Simulation summary

MgO in Fm-3m, Li on Mg's site next to Ti on Mg's site, charge 0, spin 1/2, about Cs symmetry, nucleus: Li with 6 O at 2.08 to 2.24 Å, part of the defect, 3.0 Å from the atom with the most spin by HSE06 -> isotropic ⁷Li hyperfine coupling a -0.09 MHz, axial ⁷Li hyperfine coupling b (A∥ = a + 2b) 1.08 MHz, quadrupole coupling eQVzz/h of ⁷Li -0.02 MHz, net spin on the atom (in its Voronoi cell) 0.001 electrons
aluminum nitride, lithium–beryllium complex ($\mathrm{Li_{Al}}$–$\mathrm{Be_{Al}}$), charge -1, spin 1, about C1 symmetry, nucleus: Li with 4 N at 1.91 to 2.30 Å, part of the defect, 2.18 Å from the atom with the most spin by PBEsol on HSE06 geometries -> isotropic ⁷Li hyperfine coupling a -2.71 MHz, axial ⁷Li hyperfine coupling b (A∥ = a + 2b) -1.10 MHz, quadrupole coupling eQVzz/h of ⁷Li 0.30 MHz, net spin on the atom (in its Voronoi cell) 0.065 electrons
zinc(II) oxide, vacancy–lithium complex ($\mathrm{v_{O}}$–$\mathrm{Li_{Zn}}$), charge 0, spin 1/2, about Cs symmetry, nucleus: Li with 3 O at 1.88 Å, part of the defect, 3.56 Å from the atom with the most spin by DD-PBE0 on HSE06 geometries (remark: this charge is never the stable one) -> isotropic ⁷Li hyperfine coupling a 1.78 MHz, axial ⁷Li hyperfine coupling b (A∥ = a + 2b) 0.99 MHz, quadrupole coupling eQVzz/h of ⁷Li -0.40 MHz, net spin on the atom (in its Voronoi cell) 0.050 electrons
gallium(III) nitride, tin–lithium complex ($\mathrm{Sn_{Ga}}$–$\mathrm{Li_{Ga}}$), charge 0, spin 1/2, about C1 symmetry, nucleus: Li with 4 N at 1.94 to 2.34 Å, part of the defect, 2.34 Å from the atom with the most spin by HSE06 -> isotropic ⁷Li hyperfine coupling a -4.60 MHz, axial ⁷Li hyperfine coupling b (A∥ = a + 2b) 3.01 MHz, quadrupole coupling eQVzz/h of ⁷Li -0.36 MHz, field-gradient asymmetry η 0.35, net spin on the atom (in its Voronoi cell) 0.026 electrons, net p spin on the atom (in its PAW sphere) 0.002 electrons
silicon, lithium–platinum complex ($\mathrm{Li_{i}}$–$\mathrm{Pt_{Si}}$), charge -1, spin 1, about Cs symmetry, nucleus: Li with 1 Pt at 2.45 Å and 9 Si at 2.45 to 2.77 Å, part of the defect, 2.45 Å from the atom with the most spin by DD-PBE0 on HSE06 geometries (remark: the ground state is unsure; sensitive to the k-mesh) -> isotropic ⁷Li hyperfine coupling a 2.17 MHz, axial ⁷Li hyperfine coupling b (A∥ = a + 2b) 0.40 MHz, quadrupole coupling eQVzz/h of ⁷Li 0.17 MHz, net spin on the atom (in its Voronoi cell) 0.036 electrons
α-quartz silicon dioxide in P3$_2$21, lithium–nitrogen complex ($\mathrm{Li_{i}}$–$\mathrm{N_{O}}$), charge +1, spin 1/2, about C1 symmetry, nucleus: Li with 3 O at 1.94 to 1.98 Å, 1 N at 2.00 Å and 2 Si at 2.58 Å, part of the defect, 2.0 Å from the atom with the most spin by r2SCAN on HSE06 geometries -> isotropic ⁷Li hyperfine coupling a -3.81 MHz, axial ⁷Li hyperfine coupling b (A∥ = a + 2b) 2.54 MHz, quadrupole coupling eQVzz/h of ⁷Li -0.10 MHz, net spin on the atom (in its Voronoi cell) 0.001 electrons
monoclinic gallium(III) oxide, lithium–carbon complex ($\mathrm{Li_{Ga}}$–$\mathrm{C_{O}}$), charge +1, spin 1/2, on the Ga site with 6 O at a mean 2.00 Å and the O site with 4 Ga at a mean 2.01 Å, about Cs symmetry, nucleus: Li with 3 O at 1.78 to 1.92 Å and 1 C at 2.11 Å, part of the defect, 2.11 Å from the atom with the most spin by DD-PBE0 on HSE06 geometries (remark: this charge is never the stable one) -> isotropic ⁷Li hyperfine coupling a 21.2 MHz, axial ⁷Li hyperfine coupling b (A∥ = a + 2b) 4.23 MHz, quadrupole coupling eQVzz/h of ⁷Li -0.27 MHz, net spin on the atom (in its Voronoi cell) 0.053 electrons